Calculated properties

r²SCAN gives S(Ge)-Oᵢ in germanium-I (at the measured lattice, charge +2, Cs symmetry, atom: the defect's S, with 4 Ge and 1 O as neighbours) a single-atom (Einstein) wavenumber (stiffest axis, with all other atoms held) of 291 cm-1, a single-atom (Einstein) wavenumber (middle axis, with all other atoms held) of 215 cm-1 and a single-atom (Einstein) wavenumber (softest axis, with all other atoms held) of 204 cm-1.
HSE06 at r²SCAN's lattice gives S(Si) in zincblende SiGe (an ordered alloy, charge +1, Td symmetry, atom: the defect's S, with 4 Ge as neighbours) (remark: the cell may be too small) a single-atom (Einstein) wavenumber (stiffest axis, with all other atoms held, 64-site cell, one k-point) of 216 cm-1.
RPBE at r²SCAN's lattice predicts that a complex of a Si-on-C antisite and vanadium at the Si position in 4H-silicon carbide (P6₃mc, hexagonal) (4H polytype, charge 0, Cs but nearly C3v symmetry, atom: the defect's Si, with 3 Si and 1 V as neighbours) has a single-atom (Einstein) wavenumber (stiffest axis, with all other atoms held) of 468 cm-1.
r²SCAN gives Al(Zn) in wurtzite zinc oxide (charge +1, C3v symmetry, atom: the defect's Al, with 4 O as neighbours) a single-atom (Einstein) wavenumber (stiffest axis, with all other atoms held) of 505 cm-1, a single-atom (Einstein) wavenumber (middle axis, with all other atoms held) of 504 cm-1 and a single-atom (Einstein) wavenumber (softest axis, with all other atoms held) of 491 cm-1.